Computed values

formula & system & functional & remark & result \\
\hline
nitrogen on the oxygen site near the interface of a-HfO$_{2}$ on a-InGaZn$_{4}$O$_{7}$ & in the amorphous InGaZn$_{4}$O$_{7}$, 2.7 Å away from interface 1 & HISS & one site in one model; the glass itself may hold the carrier; includes a wider rearrangement of the stack; an unsure charge correction; its depth differs with its charge; the same calculation in HSE06 missed its lab check & +4/0 trap level above the valence band edge of amorphous InGaZn$_{4}$O$_{7}$ 2.79 eV; +4/-1 trap level above the valence band edge of amorphous InGaZn$_{4}$O$_{7}$ 2.75 eV \\
near-interfacial Cu_i defect in an a-Al$_{2}$O$_{3}$/a-InGaZn$_{4}$O$_{7}$ stack & d = 1.8 Å from interface 1 into a-Al$_{2}$O$_{3}$, bonding: 4 O (q = +3), 4 O (q = +1) & HISS & one site in one model; the glass itself may hold the carrier; not converged with the cell's size; the same calculation in HSE06 missed its lab check & +3/+2 trap level above the valence band edge of amorphous InGaZn$_{4}$O$_{7}$ 0.49 eV \\